Simulation summary

Q: What does PBEsol+DMFT give for a (110) slab of Sc-Co-In compound Sc<sub>2</sub>CoIn [P4/mmm, #123] (d<sub>slab</sub> = 6.7 Å)?
A: The long-time d-shell moment in the paramagnet (maximum over sites) is 0.557 μB, the max. d-shell μ<sub>inst</sub> is 1.543 μB and the quasiparticle mass enhancement is 1.242.

Task: estimate the DFT-PBEsol result for the Pt-Ni-Zn compound PtNi<sub>6</sub>Zn<sub>2</sub> [C2/m, #12].
Answer: E<sub>form</sub> -0.14 eV/atom

Task: estimate the DFT (r2SCAN) result for the As<sub>Cu</sub> defect in stannite copper zinc tin selenide (1/10 substitution).
Answer: calculated ε(lowest unoccupied) − ε(highest occupied) 0.000 eV

Task: estimate the hybrid DFT (HSE06) result for Si substituting for V in VRh3 [Pm-3m] (1 in 8).
Answer: substitution energy E<sub>sub</sub> -0.45 eV

Q: What does DFT (r2SCAN) give for the Au<sub>Ti</sub> defect in L12 TiPd<sub>3</sub> (1/8 substitution) (remark: doubtful)?
A: The substitution energy E<sub>sub</sub> is 1.52 eV.

Q: What does DFT-PBEsol give for Ba<sub>2</sub>Bi<sub>2</sub>O<sub>2</sub>Te<sub>3</sub> [C2/m, #12] (remark: doubtful)?
A: The CBM effective mass is 0.23 mₑ.

Task: estimate the rVV10 result for a two-dimensional crystal of lead tin selenide (PbSnSe<sub>2</sub>) [R3m, #160] (layer count 3) (remark: doubtful).
Answer: work function Φ 5.63 eV

Task: estimate the hybrid DFT (HSE06) result for Au substituting for Ag in stannite Ag2CdGeSe4 [I-42m] (1 in 10).
Answer: calculated width of the largest electronic gap close to E<sub>F</sub> 0.863 eV and calculated ε(lowest unoccupied) − ε(highest occupied) 0.863 eV

Task: estimate the DFT (LDA) result for the Ga<sub>In</sub> defect (site 3 of 5) in In<sub>5</sub>AlN<sub>5</sub>As [P1, #1] (1/10 substitution).
Answer: density of states N(E) averaged over approximately E<sub>F</sub> ± 0.4 eV 0.072 states/eV per atom

Q: What does DFT (r2SCAN) give for the Sc-Fe-Ga compound ScFe<sub>4</sub>Ga [F-43m, #216]?
A: The density of states N(E) averaged over approximately E<sub>F</sub> ± 0.4 eV is 0.773 states/eV per atom, the spin polarization near the Fermi level is -35.73 % and the highest spin moment of any atom is 2.559 μB.

Task: estimate the DFT (r2SCAN) result for the Si<sub>S</sub> defect in cooperite (platinous sulfide) (1/16 substitution).
Answer: net μ<sub>spin</sub> per cell 1.999 μB and highest spin moment of any atom 0.167 μB

Task: estimate the DFT (r2SCAN) result for a (110) slab of Fe-Zn compound FeZn [P4/mmm, #123] (d<sub>slab</sub> = 8.9 Å).
Answer: net spin moment 1.33 Bohr magnetons per atom